| crystal | symmetry | system | theory | remark | result |
|---|---|---|---|---|---|
| SrCaSn | Pnma, orthorhombic | v(Sn) defect | r²SCAN with HSE06 band edges | further charges may be stable | number of singly occupied orbitals in the +2 charge state 0.00; number of singly occupied orbitals in the +1 charge state 1 |
| 4H-tin disulfide | - | Sb(Sn) defect | r²SCAN+rVV10 with HSE06 band edges | - | number of singly occupied orbitals in the +1 charge state 0.00; number of singly occupied orbitals in the 0 charge state 1; number of singly occupied orbitals in the -1 charge state 0.00 |
| SrGeTeO₆ | P312, trigonal | Ge(Te) defect | r²SCAN with HSE06 band edges | further charges may be stable | number of singly occupied orbitals in the 0 charge state 2; number of singly occupied orbitals in the -1 charge state 1; number of singly occupied orbitals in the -2 charge state 0.00 |
| Tm₄O₄(BO₃)Cl | P2₁/c, monoclinic | v(O) defect, 4e site (0.08, 0.62, 0.59) | r²SCAN with HSE06 band edges | further charges may be stable | number of singly occupied orbitals in the +2 charge state 0.00; number of singly occupied orbitals in the +1 charge state 1; number of singly occupied orbitals in the 0 charge state 0.00; number of singly occupied orbitals in the -1 charge state 1 |